Computed values

Formula; Case; Method; Remark; Result
Rh(cyclo-CCHCHCHCH)* → Rh* + cyclo-CCHCHCHCH* on Rh(100); -; rev-vdW-DF2; "this method missed its lab check; an adsorbate's ring lies on the surface, and has nearly left its metal; the saddle has no imaginary mode on a rigid slab"; activation energy from the adsorbed reactant 0.56 eV
reaction Cu(P(CH3)3)(acac)* → Cu(acac)* + P(CH3)3* on Al-terminated θ-CuAl2(001) precovered with 2.7 CH3CH(CH2)CH3 per nm²; 1.83 nm² cell, acac: acetylacetonate; RPBE//rev-vdW-DF2; "the surface itself rearranges; a bond is so stretched that an adsorbate may be little more than its pieces; the layer rearranges into a higher form than its reference, and a lower one may exist; an adsorbed state may be short-lived; it may split as it lands; the saddle has no imaginary mode on a rigid slab; the search may have missed a lower arrangement of the layer; further bonds break past the saddle"; activation energy from the adsorbed reactant 1.12 eV
Ta(CH3O)4N* dissociation into Ta(CH3O)4* and N* on the N-terminated ε-TaN(10-11) surface; -; RPBE//rev-vdW-DF2; "the saddle has no imaginary mode on a rigid slab; the barrier may be too low, as DFT didn't follow the whole path"; activation energy from the adsorbed reactant 0.95 eV
dissociation of adsorbed AlH2(N(CH3)3) into adsorbed AlH(N(CH3)3) and an adsorbed H atom on the Al-terminated (100) surface of NiAl; -; RPBE//rev-vdW-DF2; -; activation energy from the adsorbed reactant 0.28 eV
elementary step ZrBr4* → ZrBr3* + Br* on D0₂₃-type ZrAl3(110) with Al termination; -; optB88-vdW//rev-vdW-DF2; the same calculation in rev-vdW-DF2 missed its lab check; "activation energy from the adsorbed reactant 0.76 eV; saddle-point energy with respect to the gaseous reactant -1.75 eV"
decomposition of chemisorbed or physisorbed RuCl(CO) to surface-bound Ru(CO) and Cl on Al/Ru-terminated RuAl(110); -; rev-vdW-DF2; this method missed its lab check; activation energy from the adsorbed reactant 0.53 eV
reaction Ir(C2H4)2(Cp)* → Ir(C2H4)2* + (Cp)* on Ir(211) precovered with 7.7 O per nm²; 1.82 nm² cell; RPBE//rev-vdW-DF2; "the barrier may be too high, as the path starts above the reactants' lowest state; a lower path may have been missed; DFT didn't follow the whole path"; activation energy from the adsorbed reactant 1.78 eV
dissociative step Si2Cl6* → 2 SiCl3* on the Si-terminated NiSi2(111) slab precovered to 15.6 Si nm⁻²; 1.15 nm² cell; rev-vdW-DF2; "this method missed its lab check on clean surfaces' barriers; a lower path, on which other bonds change too, may exist; only an estimate, as no saddle converged; further bonds break past the saddle"; "activation energy from the adsorbed reactant 2.16 eV; saddle-point energy with respect to the gaseous reactant 1.71 eV"
reaction ScCp3* → Sc(cyclo[CCHCHCHCH])Cp2* + H* on Sc/Si-terminated ScSi(010) (axes c < a < b); -; r²SCAN+rVV10//rev-vdW-DF2; "the same calculation in rev-vdW-DF2 missed its lab check; an adsorbate's ring lies on the surface, and has nearly left its metal"; activation energy from the adsorbed reactant 0.43 eV
SiClCH3* → SiCH3* + Cl* on the Si/Ti-terminated C54-TiSi2(131) surface (lattice parameters a < b < c); -; r²SCAN+rVV10//rev-vdW-DF2; the same calculation in rev-vdW-DF2 missed its lab check; activation energy from the adsorbed reactant 0.04 eV
bond scission in SiH3N(CH3)2* giving SiH2N(CH3)2* + H* on Si-terminated tetragonal WSi2(112) after adsorption of an additional 14.5 Si atoms nm⁻²; 1.24 nm² cell; r²SCAN+rVV10//rev-vdW-DF2; "the same calculation in rev-vdW-DF2 missed its lab check on clean surfaces' barriers; the search may have missed a lower arrangement of the layer"; "activation energy from the adsorbed reactant 0.81 eV; saddle-point energy with respect to the gaseous reactant -0.47 eV"
the reaction Mo(N(CH3)2)4* → Mo(CH3NCH2)(N(CH3)2)3* + H* on Mo(110) precovered with 14.3 Al per nm²; 1.75 nm² cell; optB88-vdW//rev-vdW-DF2; "the same calculation in rev-vdW-DF2 missed its lab check on clean surfaces' barriers; the barrier may be too high, as the path starts above the reactants' lowest state"; "activation energy from the adsorbed reactant 0.89 eV; saddle-point energy with respect to the gaseous reactant -0.25 eV"
dissociation of adsorbed NH3 into adsorbed NH2 and H on CO-precovered Ru(0001) (9.8 CO per nm²); 1.02 nm² cell; rev-vdW-DF2; this method missed its lab check on clean surfaces' barriers; "activation energy from the adsorbed reactant 1.71 eV; reverse activation barrier from the separately adsorbed products 1.22 eV; ΔΔE_TS (covered − clean, each vs. gas phase) -0.05 eV"
the reaction H2* → 2 H* on Al-terminated Al3Ta(110) precovered with 10.0 C per nm²; 1.4 nm² cell; RPBE//rev-vdW-DF2; "the surface itself rearranges; the layer rearranges into a lower form than its reference; counts from the reactant's rearranged layer; may include a further rebuilding of the surface; a lower path may have been missed"; activation energy from the adsorbed reactant 0.47 eV
elementary step CH3OH* → CH2OH* + H* on the Si-terminated (210) surface of HfSi (cell with b < c < a); -; rev-vdW-DF2; this method missed its lab check; "activation energy from the adsorbed reactant 1.37 eV; saddle-point energy with respect to the gaseous reactant 0.22 eV"
the reaction CH3C(O)O* → CH3CO* + O* on Pt(111); -; optB88-vdW//rev-vdW-DF2; the same calculation in rev-vdW-DF2 missed its lab check; activation energy from the adsorbed reactant 1.49 eV
SiF2N(CH3)2* → SiFN(CH3)2* + F* on the Mo/Si-terminated (110) surface of tetragonal MoSi2; -; rev-vdW-DF2; this method missed its lab check; activation energy from the adsorbed reactant 1.13 eV
CH3CCH* → CH2CCH* + H* on Al/Cu-terminated η2-CuAl(001) (axes b < c < a); -; RPBE//rev-vdW-DF2; the barrier may be too low, as DFT didn't follow the whole path; "activation energy from the adsorbed reactant 1.42 eV; saddle-point energy with respect to the gaseous reactant 0.07 eV"
AlI3* dissociation to AlI2* + I* over Al-precovered, Al-terminated Al3Ti(110) (17.1 adatoms/nm²); 1.4 nm² cell; RPBE//rev-vdW-DF2; the surface itself rearranges; activation energy from the adsorbed reactant 0.01 eV
reaction SiH3CH3* → CH3* + SiH3* on Co/Si-terminated CoSi(100) precovered with 1.9 (Cp) per nm²; 1.56 nm² cell; rev-vdW-DF2; "this method missed its lab check on clean surfaces' barriers; it may split as it lands"; activation energy from the adsorbed reactant 1.06 eV
the reaction Ti(HN(CH3)2)(N(CH3)2)2Cp(NH)* → Ti(N(CH3)2)2Cp(NH)* + HN(CH3)2* on N/Ti-terminated TiN(100); -; optB88-vdW//rev-vdW-DF2; "the same calculation in rev-vdW-DF2 missed its lab check; only an estimate, as no saddle converged"; activation energy from the adsorbed reactant 0.24 eV
SiHCl3* dissociation into SiCl3* and H* on Si-terminated NbSi2(10-12) with 6.5 preadsorbed Br atoms per nm²; 1.53 nm² cell; RPBE//rev-vdW-DF2; "the surface itself rearranges; the barrier may be too high, as the path starts above the reactants' lowest state; the layer rearranges into a higher form than its reference, and a lower one may exist; the reactant is unbound in this method, so this means little"; activation energy from the adsorbed reactant 2.37 eV
CH2C* → CH2* + C* on Co/Si-terminated CoSi2(110); -; RPBE//rev-vdW-DF2; -; activation energy from the adsorbed reactant 1.59 eV
the reaction Si3H8* → SiH3SiH2* + SiH3* on Si-terminated PtSi(011) (axes b < a < c) precovered with 3.8 CH3 per nm²; 1.58 nm² cell; rev-vdW-DF2; this method missed its lab check on clean surfaces' barriers; "activation energy from the adsorbed reactant 0.60 eV; reverse activation barrier from the separately adsorbed products 2.07 eV; saddle-point energy with respect to the gaseous reactant 0.07 eV; ΔΔE_TS (covered − clean, each vs. gas phase) -0.03 eV"